DFT results

a tetragonal TaMoN (001)/tetragonal ZnGa2Te4 (100) Schottky contact was studied in r2SCAN+rVV10 with HSE06 band edges (remark: this method failed a lab check: a barrier's change between two metals on one substrate), where its electron barrier equals 1.36 eV and its hole barrier equals 0.178 eV.
Within r2SCAN+rVV10, the hexagonal Pt2B (0001)/orthorhombic Rb2Se3 (110) interface is found to have a shortest distance across of 2.50 Å and an interface dipole of 1.72 eV.
tetragonal ZrNbGe (#139) was studied in r²SCAN, where its net magnetic moment equals 0.00 μB/atom.
Within r2SCAN+rVV10 with HSE06 band edges, a V (110) contact to monolayer α-In2Se3 (octahedral In down) (remark: the sheet didn't stay whole; this method failed a lab check: a barrier's change between two contacts, against spectra) is found to have an electron barrier of 0.269 eV and a hole barrier of 1.27 eV.
Within r2SCAN+rVV10, the orthorhombic ZnGeN2 (010)/orthorhombic BiNbO4 (010) interface is found to have a work of separation of 1.28 J/m², a shortest distance across of 1.88 Å and an interface dipole of 2.35 eV.
Within r2SCAN+rVV10, a Cd (0001) contact to monolayer PbI2 is found to have a unrelaxed work of separation of 0.264 J/m², a spacing of 3.57 Å, a work function of the contact of 3.90 eV and a change of vacuum level on adding the sheet of -0.106 eV.
Within r2SCAN+rVV10, the tetragonal TaTe4 (100)/tetragonal Sr3SiO5 (101) interface is found to have a shortest distance across of 2.01 Å and an interface dipole of 1.10 eV.
trigonal CaMg2Sb2 (0001) on a hexagonal MoS2 (0001) substrate was studied in r2SCAN+rVV10 with HSE06 band edges, where its valence offset (film less substrate) equals 1.12 eV and its conduction offset (film less substrate) equals 0.849 eV.
the orthorhombic LaAsTe (100)/tetragonal CuGaSe2 (110) interface was studied in r2SCAN+rVV10, where its work of separation equals 0.666 J/m², its shortest distance across equals 2.43 Å and its interface dipole equals -1.93 eV.
Within r2SCAN+rVV10, the cubic SiC2N4 (100)/anti-K2NiF4-type Ca4P2O (001) interface is found to have a work of separation of 0.696 J/m², a shortest distance across of 1.91 Å and an interface dipole of 2.45 eV.
Within HSE06 with r2SCAN's spin-orbit shift, GaSe on HfSe2 is found to have a calculated lower sheet's gap of 1.13 eV and a calculated upper sheet's gap of 2.98 eV.
Within r²SCAN, orthorhombic Zr2Zn2Al (#65) is found to have a calculated band gap of 0.00 eV.
Within r2SCAN+rVV10, P4/mmm MnAl(001) on Fm-3m TiN(100) is found to have a work of separation of 1.90 J/m² and a shortest distance across of 2.05 Å.
Within r²SCAN, tetragonal Ta2Ga (#136) is found to have a formation energy of -0.28 eV/atom.
Within r2SCAN+rVV10 with HSE06 band edges, HfO2 (010) [Pbca] on a t-ZrO2 (001) substrate is found to have a valence offset (film less substrate) of 0.225 eV and a conduction offset (film less substrate) of 0.542 eV.
Within r2SCAN+rVV10 with HSE06 band edges, the Sn (100)–BeAl2O4 (100) (olivine type) interface is found to have an electron barrier of 4.97 eV.
Within r2SCAN+rVV10, the tetragonal Co2B (110)/tetragonal BaAl2Te4 (100) interface (remark: this method failed a lab check: work of separation) is found to have a work of separation of 2.02 J/m².
Within r2SCAN+rVV10, a PtSeS/WTeS heterobilayer is found to have a binding energy of 16.2 meV/Å², a spacing of 3.31 Å and an interface dipole of 0.0321 eV.
Fm-3m YH2(110) on R-3m NaYS2(10-14) was studied in r2SCAN+rVV10 (remark: this method failed a lab check: work of separation), where its work of separation equals 0.848 J/m².
the ZnxCd1−xS (x = 0.1875)/AlxGa1−xAs (x = 0.1875) heterojunction on Al0.1875Ga0.8125As(110) was studied in HSE06+SOC (remark: this method failed a lab check: barrier for electrons), where its electron barrier from the first layer into the second equals 0.653 eV.
Within HSE06 with r2SCAN's spin-orbit shift, a MoxW1−xSe2 (x = 0.5)/WTe2 heterobilayer is found to have a calculated lower sheet's gap of 1.14 eV and a calculated upper sheet's gap of 1.76 eV.
the Zn0.4375Mg0.5625S0.3125Se0.6875/Ge heterojunction on Ge(110) was studied in HSE06+SOC, where its hole barrier from the first layer into the second equals -2.14 eV, its calculated first layer's gap equals 3.13 eV and its calculated second layer's gap equals 0.716 eV.
orthorhombic SrTiSi2O7 (#63) was studied in r²SCAN, where its shear modulus equals 50 GPa and its Young's modulus equals 130 GPa.
trigonal SrMg2Bi2 (0001) on a trigonal SiO2 (10-10) substrate was studied in r2SCAN+rVV10 with HSE06 band edges, where its valence offset (film less substrate) equals 5.73 eV and its conduction offset (film less substrate) equals -1.57 eV.